* tetragonal O9 Pb3 Si1 Ti2 (P4/mmm, no. 123), under 2.5 GPa pressure: DFT (PBEsol) directional harmonic mean hole mass ⟨1/mh*⟩⁻¹ 0.406 mₑ
* tetragonal Al2 La1 O6 Sc1 (I4̄2m, no. 121): BLYP directional harmonic mean hole mass ⟨1/mh*⟩⁻¹ 1.100 mₑ
* monoclinic Ge8 S1 Se7 (Cm, no. 8), under uniaxial strain of -0.75% in the [010] direction: DFT-LDA (remark: doubtful) directional harmonic mean hole mass ⟨1/mh*⟩⁻¹ 0.399 mₑ
* trigonal Al1 Ga1 In1 N3 (P3m1, no. 156): r2SCAN meta-GGA directional harmonic mean hole mass ⟨1/mh*⟩⁻¹ 0.695 mₑ